First-principles data

| formula | space group | system | method | remark | result |
|---|---|---|---|---|---|
| GaScY$_{6}$N$_{8}$ | P2/m | -1.5% biaxial strain in the (001) plane | r²SCAN | - | hole effective mass (harmonic mean over directions) 0.416 m0; strain energy per atom 8.048 meV/atom; mean in-plane stress σ$_{∥}$ (positive = tensile) -6.221 GPa |
| InCdLiSe$_{3}$ | Cm | +1% biaxial strain in the (010) plane | GGA-PBEsol | - | hole effective mass (harmonic mean over directions) 0.363 m0; strain energy per atom 1.012 meV/atom; mean in-plane stress σ$_{∥}$ (positive = tensile) 0.611 GPa |
| MgSrBa$_{2}$S$_{4}$ | P2/m | - | r²SCAN | - | hole effective mass (harmonic mean over directions) 0.583 m0; polycrystalline shear modulus in the Voigt-Reuss-Hill approximation 26.65 GPa; Young's modulus (Voigt–Reuss–Hill average) 68.17 GPa; Poisson's ratio ν$_{H}$ in the Hill approximation 0.279; longitudinal sound speed in the polycrystalline material 4.741 km/s |
| Mg$_{4}$SSe$_{2}$Te | Pmm2 | at 2 GPa | mBJ | doubtful | hole effective mass (harmonic mean over directions) 0.746 m0 |
| Au$_{3}$Rb$_{2}$CsSb$_{2}$ | R$\bar{3}$m | - | r²SCAN | - | hole effective mass (harmonic mean over directions) 0.469 m0; median optical transition energy 3.273 eV |
| Sc$_{2}$O$_{3}$ (scandium oxide) | Pbca | +1.2% biaxial strain in the (100) plane | r²SCAN | - | hole effective mass (harmonic mean over directions) 1.493 m0; strain energy per atom 3.213 meV/atom; mean in-plane stress σ$_{∥}$ (positive = tensile) 3.674 GPa |
| Li$_{6}$PO$_{5}$I | F$\bar{4}$3m | +3% biaxial strain in the (001) plane | r²SCAN | doubtful | hole effective mass (harmonic mean over directions) 3.174 m0 |
| AlIn3N4 | Amm2 | - | GGA-PBEsol | - | hole effective mass (harmonic mean over directions) 0.320 m0 |
| MnBa$_{2}$P$_{2}$O$_{8}$ | C2/m | - | GGA-PBEsol | doubtful | hole effective mass (harmonic mean over directions) 1.861 m0 |
| ordered In$_{1.5}$Al$_{0.5}$O$_{3}$ | Cmc2$_{1}$ | - | r²SCAN | doubtful | hole effective mass (harmonic mean over directions) 1.798 m0 |
| 1T-tin disulfide | - | +2.4% shear strain between [1-100] and [11-20] | GLLB-SC | doubtful | hole effective mass (harmonic mean over directions) 0.628 m0 |
| ordered Sr$_{0.5}$Ba$_{0.5}$O$_{2}$ | C2/m | - | AM05 | doubtful | hole effective mass (harmonic mean over directions) 3.264 m0 |
| NaAg2YCl6 | R3 | - | r²SCAN | doubtful | hole effective mass (harmonic mean over directions) 2.125 m0 |
| Al$_{7}$P$_{6}$Sb | Cm | at 0.5 GPa | TASK | - | hole effective mass (harmonic mean over directions) 0.364 m0 |
| Cd$_{4}$GeSiO$_{8}$ | P2/m | +2.4% biaxial strain in the (010) plane | GGA-PBEsol | doubtful: two programs disagree under PBEsol | hole effective mass (harmonic mean over directions) 1.631 m0 |
| TaAgLi$_{2}$Se$_{2}$S$_{2}$ | Fmm2 | - | r²SCAN+SOC | - | hole effective mass (harmonic mean over directions) 1.112 m0 |
| C$_{2}$H$_{5}$O$_{3}$Re | P2$_{1}$/c | - | r²SCAN+D3(BJ) | doubtful | hole effective mass (harmonic mean over directions) 5.058 m0 |
| TlKGe$_{2}$H$_{6}$ | Pm | - | vdW-DF3-opt2 | doubtful | hole effective mass (harmonic mean over directions) 0.760 m0 |
| CsRbPdC2 | P3m1 | - | GGA-PBEsol | doubtful | hole effective mass (harmonic mean over directions) 0.584 m0 |
| OsLiCl$_{6}$ | R$\bar{3}$ | - | r²SCAN | doubtful | hole effective mass (harmonic mean over directions) 2.010 m0 |
| HfHg$_{3}$Se$_{2}$Br$_{6}$ | P2$_{1}$/c | - | GGA-PBEsol | - | hole effective mass (harmonic mean over directions) 1.177 m0 |
| Nb$_{3}$TaGa$_{4}$O$_{16}$ | C2 | -1.2% uniaxial strain along [001] | r²SCAN | doubtful | hole effective mass (harmonic mean over directions) 2.079 m0 |
| Zn$_{4}$SnSe$_{5}$ | I$\bar{4}$m2 | - | optB88-vdW | - | hole effective mass (harmonic mean over directions) 0.977 m0 |
| Mg$_{3}$TeSe$_{2}$ | Immm | - | GLLB-SC | - | hole effective mass (harmonic mean over directions) 0.518 m0 |
| Ca$_{3}$GeO$_{5}$ | I4/mcm | - | GGA-PBEsol | - | hole effective mass (harmonic mean over directions) 1.438 m0; polycrystalline shear modulus in the Voigt-Reuss-Hill approximation 55.82 GPa; Young's modulus (Voigt–Reuss–Hill average) 139.9 GPa; stiffness matrix element C11 160.1 GPa; stiffness matrix element C12 40.24 GPa |
| In3Al3As4P2 | Cm | - | r²SCAN | - | hole effective mass (harmonic mean over directions) 0.252 m0 |
| zinc-blende BeS | F-43m | - | GGA-PBEsol | - | hole effective mass (harmonic mean over directions) 0.451 m0 |
| Mo$_{2}$W$_{2}$SeTe$_{7}$ | P3m1 | +2% uniaxial strain along [1-100] | rev-vdW-DF2 | - | hole effective mass (harmonic mean over directions) 1.353 m0; strain energy per atom 3.694 meV/atom; uniaxial normal stress (compression negative) 2.408 GPa |
| KO (potassium peroxide) | Cmce | +1.5% uniaxial strain along [100] | LDA | - | hole effective mass (harmonic mean over directions) 3.528 m0; strain energy per atom 0.748 meV/atom; uniaxial normal stress (compression negative) 0.922 GPa |
| Al$_{2}$In$_{4}$P$_{3}$As$_{3}$ | P3m1 | - | r²SCAN | - | hole effective mass (harmonic mean over directions) 0.216 m0; median optical transition energy 4.432 eV |
| C4H4TlI3N2 | P-1 | - | r²SCAN+D3(BJ) | doubtful | hole effective mass (harmonic mean over directions) 2.860 m0 |
| scheelite-type barium tungstate | I4$_{1}$/a | +2.25% shear strain between [001] and [110] | r²SCAN | doubtful | hole effective mass (harmonic mean over directions) 3.056 m0 |